First-principles data

Task: estimate the DFT-r2SCAN result for an As vacancy near the pseudomorphic Al0.25Ga0.75As/GaAs(001) interface (3.5 Å into the GaAs from interface 1, site bonded to 4 Ga) (remark: one site in one model; the same calculation in HSE06 missed its lab check).
Answer: transition level above valence band of GaAs (+1/-1) 0.45 eV

Task: estimate the TASK result for an interfacial As dangling bond backed by three Ga, with F added, in HfO2/GaAs(110) (depth 0.9 Å in GaAs from interface 1, upper GaAs(110)/HfO2 interface) (remark: one site in one model; one charge is only metastable; a lower structure may be missing; the passivant also bonds to other atoms; the passivant doesn't stay bonded at the defect; the defect moves or rebonds away from this site; the same calculation in HSE06 missed its lab check).
Answer: transition level above valence band of GaAs (0/-1) -0.73 eV

Task: estimate the DFT-HSE06 result for an As vacancy near the interface of Al2O3 on As-terminated GaAs(001) (6.5 Å into the GaAs from interface 1, the upper As-terminated (001) face of GaAs against Al2O3, at a site bonded to 4 Ga) (remark: one site in one model; not converged with the cell's size; this method missed its lab check).
Answer: transition level above valence band of GaAs (+1/-1) 0.70 eV, transition level below conduction band of GaAs (+1/-1) 0.55 eV, transition level above valence band of amorphous Al2O3 (+1/-1) 4.64 eV and transition level below conduction band of amorphous Al2O3 (+1/-1) 0.80 eV